First-principles data

delafossite ScCuO$_2$ (R$\bar{3}$m), (01$\bar{1}$2)-oriented surface, outermost layer O, subsurface CuSc
functional: r²SCAN
outer atoms move out from slab middle (O): -0.10 Å

α-AlLiSi$_2$O$_6$, vacancy on the Li sublattice (V$_{Li}$), in the growth that favours it most
functional: r2SCAN with HSE06 band edges
remark: further charges may be stable
formation energy with Fermi level at valence band top (charge 0): 1.61 eV
formation energy with Fermi level at valence band top (charge -1): 3.35 eV

orthorhombic Sc$_5$Ge$_2$Te$_2$ (Cmce), (001)-oriented surface, outermost layer 2 Sc, subsurface Ge
functional: r²SCAN
tensile surface stress averaged over directions: 0.3 N/m

Sr2P2S6 (P21/c), S vacancy, site 4e at 0.36 0.5 0.26
functional: DD-RSH-CAM
transition level above valence band (+2/+1): 0.73 eV
transition level below conduction band (+2/+1): 4.36 eV
transition level above valence band (+1/0): 1.17 eV
transition level below conduction band (+1/0): 3.92 eV

orthorhombic SnCdAg$_2$Se$_2$S$_2$ (Fmm2), Fe incorporated on the Sn sublattice (Fe$_{Sn}$)
functional: r2SCAN+rVV10 with HSE06 band edges
transition level above valence band (0/-1): 0.08 eV
transition level below conduction band (0/-1): 0.82 eV

Ni$_3$Si$_{0.5}$Fe$_{0.5}$ (Pm$\bar{3}$m), randomly substituted solid solution
functional: r²SCAN
mean sizes of spin moments in atomic spheres (Ni): 0.54 μB
mean sizes of spin moments in atomic spheres (Fe): 3.22 μB

CuB₂S₄O₁₆ (1̄11) surface (P1̄, triclinic), terminated by a half-occupied layer of O, with 2 O, B, O, a half-occupied layer of O and O beneath
functional: r²SCAN
outer atoms move out from slab middle (O): -0.43 Å

monoclinic HgMg$_2$Te$_3$ (Cc), H at an interstitial site (H$_{i}$)
functional: r2SCAN+rVV10 with HSE06 band edges
transition level above valence band (+1/-1): 1.17 eV
transition level below conduction band (+1/-1): 0.90 eV